Calculated properties

InGa3Al2Sb6 [P3m1] / revPBE+D3(BJ) / volume: 29.5 Å³/atom
SnGe4Si [P3m1], (11-20) plane strained biaxially by -1.5% / MACE-MPA-0 (machine-learned potential) (remark: without LO-TO splitting) / ω_max(Γ): 337 1/cm